Simulation summary

According to DFT-r2SCAN, TbAgTe2 (space group P-421m) has an energy separation to the next conduction band at the CBM of 0.43 eV, a minimum splitting between the top two valence bands near the VBM of 0.07 eV, a hole effective mass in the lightest direction of 0.35 mₑ, a m$_{h}$* along the heaviest direction of 0.53 mₑ, a magnitude of the exchange splitting of the valence band edge of 0.00 eV and a splitting between the top two valence bands at the VBM of 0.10 eV. According to an optimally tuned hybrid (PBE-based), Bi8Ga16TeS31 (space group P1) has a tuned short-range exact-exchange mixing parameter of 24.6 % and a quadratic spread of the Wannier function used to tune the functional of 3.16 Å².